- bare Cu(111) versus amorphous Al2O3 with 7.2 OH per nm², initial uptake of (cyclopentadienyl)trimethoxohafnium with no inhibitor, precursor at 10 Pa: transition-state theory on rev-vdW-DF2//r2SCAN+rVV10 (no better than guessing on published processes) (remark: this method missed its lab check on sticking probabilities; first steps on ideal surfaces, not a film's selectivity; one patch of a glass that a learned potential made; the slab has a lower form; this approach missed its lab check on selectivity) lg of the substrate-to-substrate uptake rate ratio, Cu(111) divided by Al₂O₃, T = 150 °C -7.6, lg of the substrate-to-substrate uptake rate ratio, Cu(111) divided by Al₂O₃, T = 250 °C -7.7